YTiO3 (space group Cc) was studied in r2SCAN+U, where its elastic constant (C11) equals 215 GPa, its elastic constant (C12) equals 84.4 GPa, its elastic constant (C13) equals 126 GPa, its elastic constant (C22) equals 192 GPa, its elastic constant (C23) equals 117 GPa and its elastic constant (C33) equals 284 GPa.
C<sub>17</sub>H<sub>16</sub>BrNO (space group P2<sub>1</sub>) was studied in r2SCAN+rVV10, where its electrons per atom (filled shells, N 2p) equals 3.6, its band centre from the valence band top (filled shells, N 2p) equals -5.48 eV, its electrons per atom (filled shells, Br 4p) equals 5.1 and its band centre from the valence band top (filled shells, Br 4p) equals -3.15 eV.
RbLiPtCl6 (space group P312) was studied in r2SCAN+rVV10, where its mean Bader basin volume (Rb) equals 28.4 Å³, its mean Bader basin volume (Li) equals 3.5 Å³, its mean Bader basin volume (Pt) equals 14.2 Å³ and its mean Bader basin volume (Cl) equals 30.2 Å³.
GaFe<sub>2</sub>O<sub>4</sub> (space group C2/c) was studied in r2SCAN+U, where its bulk modulus equals 197 GPa.
PrRbHP<sub>3</sub>O<sub>10</sub> (space group P-1) was studied in r2SCAN, where its field gradient Vzz (Rb) equals 4.51 ×10²¹ V/m², its field gradient's asymmetry (Rb) equals 0.93, its quadrupole coupling size (Rb) equals 14.6 MHz, its highest NQR line (Rb) equals 8.27 MHz, its field gradient Vzz (H) equals 2.29 ×10²¹ V/m² and its field gradient's asymmetry (H) equals 0.13.
Within HSE06, PuAgCa<sub>2</sub>O<sub>6</sub> (space group C2/m) is found to have a calculated least direct gap of 1.73 eV.
Within HSE06, (C6H6O2)(C10H2N4) (space group P-1) is found to have a calculated least direct gap of 1.67 eV and a calculated band gap with spin-orbit coupling of 1.53 eV.
Rb2YInI6 (space group R3) was studied in r2SCAN+rVV10, where its field gradient Vzz (Y) equals 0.65 ×10²¹ V/m², its field gradient's asymmetry (Y) equals 0.00, its field gradient Vzz (In) equals 1.96 ×10²¹ V/m², its field gradient's asymmetry (In) equals 0.00, its quadrupole coupling size (In) equals 36.5 MHz and its highest NQR line (In) equals 6.08 MHz.
Sr<sub>3</sub>NF<sub>3</sub> (space group Pm-3m) was studied in r2SCAN, where its electron density of states mass equals 0.44 m_e, its effective density of conduction states at 300 K equals 7.4e+18 per cm³, its distance to the next conduction band equals 0.57 eV, its hole mass equals 0.71 m_e, its hole density of states mass equals 1.7 m_e and its effective density of valence states at 300 K equals 5.7e+19 per cm³.
C<sub>16</sub>H<sub>24</sub>Br<sub>2</sub>O<sub>8</sub> (space group P-1) was studied in r2SCAN+rVV10, where its bulk modulus equals 14 GPa.
C<sub>4</sub>H<sub>12</sub>Cl<sub>2</sub>PdS<sub>2</sub> (space group P2<sub>1</sub>/c) was studied in r2SCAN+rVV10, where its energy above hull equals 23 meV/atom, its cohesive energy equals 3.73 eV/atom and its density equals 2.14 g/cm³.
Within r2SCAN, Tm3Cu4Ge4 (space group Immm) is found to have an interband ε2 (3 eV) of 17 and an interband ε2 (5 eV) of 9.2.
YNi4Cu8 (space group I4/mmm) was studied in r2SCAN, where its permittivity at 633 nm (ε1) equals -4.7 and its permittivity at 633 nm (ε2) equals 20.
C15H16ClNO2S (space group P-1) was studied in r2SCAN+rVV10, where its mean Bader charge (C) equals 0.00 e, its mean Bader charge (H) equals 0.08 e, its mean Bader charge (O) equals -1.39 e, its mean Bader charge (N) equals -1.39 e, its mean Bader charge (S) equals 3.14 e and its mean Bader charge (Cl) equals -0.23 e.
Within r2SCAN, Ba<sub>7</sub>HfB<sub>6</sub>O<sub>18</sub> (space group R-3) is found to have a field gradient Vzz (Hf) of 6.30 ×10²¹ V/m², a field gradient's asymmetry (Hf) of 0.00, a quadrupole coupling size (Hf) of 514 MHz, a highest NQR line (Hf) of 110 MHz, a field gradient Vzz (B) of 2.58 ×10²¹ V/m² and a field gradient's asymmetry (B) of 0.37.
RbS<sub>2</sub>AtO<sub>8</sub> (space group C2/m) was studied in r2SCAN, where its mean Bader basin volume (Rb) equals 26.1 Å³, its mean Bader basin volume (S) equals 3.8 Å³, its mean Bader basin volume (At) equals 28.6 Å³ and its mean Bader basin volume (O) equals 17.4 Å³.
Within r2SCAN+rVV10, C<sub>4</sub>H<sub>8</sub>CuF<sub>2</sub>N<sub>2</sub>O<sub>2</sub> (space group P2<sub>1</sub>/c) is found to have a mean Bader basin volume (N) of 13.9 Å³, a mean Bader basin volume (H) of 3.7 Å³, a mean Bader basin volume (Cu) of 9.2 Å³, a mean Bader basin volume (C) of 10.4 Å³, a mean Bader basin volume (O) of 16.1 Å³ and a mean Bader basin volume (F) of 14.9 Å³.
Within r2SCAN, Sr<sub>2</sub>P<sub>6</sub>O<sub>17</sub> (space group P2<sub>1</sub>) is found to have an electron effective mass of 0.53 m_e.
Cs3HTe (space group Pm-3m) was studied in r2SCAN+rVV10, where its calculated least direct gap equals 2.76 eV and its calculated band gap with spin-orbit coupling equals 2.55 eV.
Within r2SCAN+rVV10, CuTe<sub>2</sub>Cl (space group P2<sub>1</sub>/c) is found to have an elastic constant (C11) of 63.0 GPa, an elastic constant (C12) of 21.5 GPa, an elastic constant (C13) of 12.9 GPa, an elastic constant (C22) of 27.0 GPa, an elastic constant (C23) of 14.0 GPa and an elastic constant (C33) of 30.8 GPa.
CuPt<sub>9</sub>Zr<sub>2</sub> (space group P4/mmm) was studied in r2SCAN, where its field gradient Vzz (Zr) equals -0.51 ×10²¹ V/m², its field gradient's asymmetry (Zr) equals 0.00, its quadrupole coupling size (Zr) equals 2.19 MHz, its highest NQR line (Zr) equals 0.657 MHz, its field gradient Vzz (Cu) equals 1.17 ×10²¹ V/m² and its field gradient's asymmetry (Cu) equals 0.00.
BiAlSbO6 (space group P-31c) was studied in r2SCAN, where its volume equals 11.9 Å³/atom.
GaAu<sub>2</sub>Sc<sub>3</sub> (space group P4/mmm) was studied in r2SCAN, where its absorption of a small sphere in water (400 to 700 nm) equals 21 μm²/μm³ and its absorption of a small sphere in water (700 to 1350 nm) equals 7.0 μm²/μm³.
ZnFr<sub>4</sub>As<sub>2</sub> (space group R-3m) was studied in r2SCAN+rVV10, where its electron effective mass equals 0.23 m_e.
Sr2Cu4GaGe3 (space group P-4m2) was studied in r2SCAN (remark: metallic, and in good metals electrons carry most of the heat), where its bulk over shear modulus equals 1.85, its longitudinal sound speed equals 4.58 km/s, its transverse sound speed equals 2.57 km/s, its mean sound speed equals 2.86 km/s, its Debye temperature equals 323 K and its minimum lattice thermal conductivity equals 0.78 W/(m K).
hilgenstockite (Ca<sub>4</sub>O<sub>9</sub>P<sub>2</sub>) was studied in r2SCAN, where its elastic constant (C46) equals 1.5 GPa.
ZrSc<sub>2</sub>Y (space group Amm2) was studied in r2SCAN, where its absorption of a small sphere in water (400 to 700 nm) equals 16 μm²/μm³ and its absorption of a small sphere in water (700 to 1350 nm) equals 4.9 μm²/μm³.
Within r2SCAN, Sn<sub>3</sub>Au<sub>2</sub>Sc<sub>3</sub> (space group P-62m) is found to have a formation energy of -0.69 eV/atom.
TlRb<sub>2</sub>Sb<sub>2</sub> (space group C2/m) was studied in r2SCAN+rVV10, where its absorption of a small sphere in water (400 to 700 nm) equals 13 μm²/μm³ and its absorption of a small sphere in water (700 to 1350 nm) equals 6.9 μm²/μm³.
AuNiLa (space group P2<sub>1</sub>/c) was studied in r2SCAN, where its reflectance (450 nm) equals 53 %, its reflectance (550 nm) equals 54 %, its reflectance (633 nm) equals 55 % and its reflectance (650 nm) equals 55 %.
Within r2SCAN, HfNiP (space group P63/mmc) is found to have a plasma frequency of 3.94 eV, a rms Fermi velocity of 4.06 ×10⁵ m/s, a resistivity times mean free path of 14.0 ×10⁻¹⁶ Ω m², a lowest plasma frequency of 3.91 eV, a highest plasma frequency of 3.99 eV and a resistivity times mean free path along best axis of 13.4 ×10⁻¹⁶ Ω m².
Within r2SCAN, Ti3PtAl2N (space group Fd-3m) is found to have a plasma frequency of 1.84 eV, a rms Fermi velocity of 2.20 ×10⁵ m/s and a resistivity times mean free path of 33.4 ×10⁻¹⁶ Ω m².